Simulation summary

cubic LiNbIrIn in F-43m was studied in DFT-PBEsol (remark: doubtful), where its static dielectric constant ε0 equals 40.
rhombohedral Na4BaBi2 in R-3m was studied in DFT-r2SCAN (remark: doubtful), where its static dielectric constant ε0 equals 20.
Ca6STeSe4 in C2/m was studied in DFT-r2SCAN, where its static dielectric constant ε0 equals 12.
Within DFT-PBEsol, monoclinic Sr4PbTe3Se2 in Cm is found to have a static dielectric constant ε0 of 21.